[LDA] ordered SnS1.75Se0.25 in R3m, biaxially strained by -2.4% in the (10-10) plane: strain energy = 8.397 meV atom⁻¹, mean in-plane stress (negative in compression) = -2.468 GPa
[PBEsol] AlTaO4 in Cmc21, +4.5% shear strain between [001] and [010]: strain energy = 7.389 meV atom⁻¹, shear component of the stress tensor = 4.411 GPa
[GFN1-xTB (tight binding)] ordered GaP0.5As0.5 in Pmn21, biaxially strained by +2% in the (001) plane: strain energy = 5.016 meV atom⁻¹, mean in-plane stress (negative in compression) = 1.714 GPa
[PBE+D3(BJ)] WMoS2Se2 in P3m1, under +1.2% shear between [11-20] and [0001]: strain energy = 0.195 meV atom⁻¹, shear component of the stress tensor = 0.268 GPa
[MACE-MPA-0 (machine-learned potential)] ordered Hf0.5Ti0.5N in P3m1, under uniaxial strain of +1% in the [1-100] direction, other dimensions fixed: strain energy = 1.472 meV atom⁻¹, stress along the uniaxial loading direction (positive for tension) = 4.374 GPa
[PET-MAD-S 1.6 (machine-learned potential)] TiNb in Cmmm, biaxially strained by +3% in the (010) plane (remark: doubtful: it relaxed to a cell whose proportions differ from the given one's by over 8%): strain energy = 7.956 meV atom⁻¹, mean in-plane stress (negative in compression) = 2.526 GPa
[PET-OMat-S (machine-learned potential)] ZrNi6Si6 in P6/mmm, -0.75% axial strain in the [0001] direction: strain energy = 0.822 meV atom⁻¹, stress along the uniaxial loading direction (positive for tension) = -2.712 GPa
[GFN1-xTB (tight binding)] TiO2 in P3121, biaxially strained by +3.6% in the (0001) plane: strain energy = 8.032 meV atom⁻¹, mean in-plane stress (negative in compression) = 2.094 GPa
[LDA] ZrSnS4, ultrathin sheet, -0.5% equibiaxial in-plane strain: strain energy = 0.533 meV atom⁻¹, average in-plane stress (tensile positive) = -0.457 N/m
[PBE] Hf2Zr3Se10 in C2/m, +1.5% uniaxial strain along [010]: strain energy = 1.446 meV atom⁻¹, stress along the uniaxial loading direction (positive for tension) = 1.439 GPa
[LDA] Mg2TiGeO6 in R3, -1% axial strain in the [0001] direction: strain energy = 0.843 meV atom⁻¹, stress along the uniaxial loading direction (positive for tension) = -2.486 GPa
[PET-OMat-S (machine-learned potential)] δ-MoN in P63mc, biaxially strained by +1% in the (0001) plane: strain energy = 3.141 meV atom⁻¹, mean in-plane stress (negative in compression) = 4.997 GPa
[rigid-ion Morse (force field)] Ba2ZrSnO6 in P4/mmm, +2.4% (001) biaxial strain, out-of-plane dimension fixed: strain energy = 19.53 meV atom⁻¹, mean in-plane stress (negative in compression) = 8.412 GPa
[SevenNet-l3i5 (machine-learned potential)] CaPd2As2 in I4/mmm, +2% biaxial strain in the (001) plane: strain energy = 3.098 meV atom⁻¹, mean in-plane stress (negative in compression) = 1.245 GPa
[Tersoff (force field)] SiO2 in C2, -1% biaxial strain in the (001) plane: strain energy = 1.277 meV atom⁻¹, mean in-plane stress (negative in compression) = -1.081 GPa
[GFN1-xTB (tight binding)] B1 SiC, biaxially strained by +3% in the (001) plane: strain energy = 22.77 meV atom⁻¹, mean in-plane stress (negative in compression) = 12.18 GPa